DFT results

Task: estimate the MACE-MPA-0 (machine-learned potential) result for cubic HfNbV4 (F-43m).
Answer: VRH shear modulus G 53.84 GPa, VRH Young's modulus 145.3 GPa, C11 225.8 GPa, C12 128.3 GPa, C44 57.55 GPa and ν (Hill average) 0.349

Q: What does MACE-MPA-0 (machine-learned potential) give for tetragonal Sr4PbSe5 (I4/m)?
A: The VRH shear modulus G is 27.52 GPa, the VRH Young's modulus is 68.35 GPa, the C11 is 90.24 GPa, the C12 is 23.61 GPa, the C13 is 17.76 GPa and the C33 is 98.50 GPa.

Task: estimate the PBEsol result for tetragonal Li2ZnGeTe4 (I-42m).
Answer: VRH shear modulus G 10.79 GPa, VRH Young's modulus 29.01 GPa, C11 44.58 GPa, C12 31.45 GPa and C13 22.56 GPa

Task: estimate the MACE-MPA-0 (machine-learned potential) result for rhombohedral BaAg2Zn (R-3m).
Answer: VRH shear modulus G 14.48 GPa, VRH Young's modulus 37.59 GPa, C11 65.86 GPa, C12 29.78 GPa, C13 14.55 GPa and C33 41.97 GPa

Q: What does SevenNet-0 (machine-learned potential) give for tetragonal Al2GeSe (I-42d)?
A: The VRH shear modulus G is 17.23 GPa, the VRH Young's modulus is 46.18 GPa, the C11 is 66.62 GPa, the C12 is 45.97 GPa, the C13 is 38.57 GPa and the C33 is 57.79 GPa.

Q: What does PET-OMat-S (machine-learned potential) give for ZrTiAu (I4mm)?
A: The VRH shear modulus G is 49.97 GPa, the VRH Young's modulus is 132.0 GPa, the C11 is 191.8 GPa, the C12 is 71.27 GPa, the C13 is 105.0 GPa and the C33 is 158.5 GPa.

Task: estimate the MACE-MPA-0 (machine-learned potential) result for Mg3ZrAg4 (P4/mmm).
Answer: VRH shear modulus G 27.00 GPa, VRH Young's modulus 71.05 GPa, C11 114.6 GPa, C12 25.71 GPa, C13 55.77 GPa and C33 75.99 GPa

Task: estimate the PET-OMAD-S (machine-learned potential) result for SrAg2GaIn (Imm2) (remark: doubtful: it relaxed to a cell whose proportions differ from the given one's by over 8%).
Answer: VRH shear modulus G 16.45 GPa, VRH Young's modulus 44.88 GPa, ν (Hill average) 0.364, longitudinal sound speed in the polycrystalline material 3.285 km/s, isotropic aggregate VS 1.518 km/s and Debye characteristic temperature from elastic data 179.8 K

Task: estimate the PET-MAD-S 1.6 (machine-learned potential) result for tetragonal ordered In0.8Ga0.2Sb (I-4).
Answer: VRH shear modulus G 22.17 GPa, VRH Young's modulus 56.91 GPa, C11 68.54 GPa, C12 28.80 GPa, C13 34.22 GPa and C33 63.01 GPa

Q: What does PET-OMAD-S (machine-learned potential) give for rhombohedral Ti2CO (R3m)?
A: The VRH shear modulus G is 144.5 GPa, the VRH Young's modulus is 358.3 GPa, the C11 is 437.4 GPa, the C12 is 116.6 GPa, the C13 is 112.0 GPa and the C33 is 513.8 GPa.

Task: estimate the MACE-MPA-0 (machine-learned potential) result for tetragonal Y2ZrC3 (I4/mmm).
Answer: VRH shear modulus G 77.01 GPa, VRH Young's modulus 194.1 GPa, C11 233.8 GPa, C12 79.25 GPa, C13 86.65 GPa and C33 240.7 GPa

Task: estimate the PET-MAD-S 1.6 (machine-learned potential) result for cubic Cs2HgGeCl6 (Fm-3m).
Answer: VRH shear modulus G 13.29 GPa, VRH Young's modulus 34.95 GPa, C11 49.32 GPa, C12 22.48 GPa, C44 13.21 GPa and ν (Hill average) 0.315